Computed values

1. rhombohedral Ti2Pt3Zn2(0001) surface in R-3m, thickness t = 6.6 Å: hybrid DFT (HSE06) (remark: doubtful: it includes the strain energy of another functional's geometry) surface energy σ 0.94 J/m²
2. tetragonal Pt4Ag5(110) surface in I4/mmm, thickness t = 12.0 Å: DFT-PBEsol surface energy σ 1.89 J/m²
3. trigonal Mg2CdZnSe4(11-20) surface in P3m1, thickness t = 8.3 Å: r2SCAN+D3(BJ)-ATM (remark: doubtful: it includes the strain energy of another functional's geometry) surface energy σ 0.49 J/m²
4. tetragonal BaNiZnAs2(100) surface in I-4m2, thickness t = 8.2 Å: DFT-PBEsol surface energy σ 0.71 J/m²
5. tetragonal HfNb2CN2(100) surface in I4mm, thickness t = 9.4 Å: DFT (r2SCAN) surface energy σ 2.88 J/m²
6. trigonal WMoAl2N4(11-20) surface in P3m1, thickness t = 4.5 Å: HISS (remark: doubtful: it includes the strain energy of another functional's geometry) surface energy σ 1.70 J/m²
7. RhPdZnGa in P4mm, (110) surface, 12.9 Å film: hybrid DFT (HSE06) (remark: doubtful: it includes the strain energy of another functional's geometry) surface energy σ 1.36 J/m²
8. tetragonal SrLa5In4(110) surface in P4/mmm, thickness t = 8.3 Å: DFT-PBEsol surface energy σ 0.77 J/m²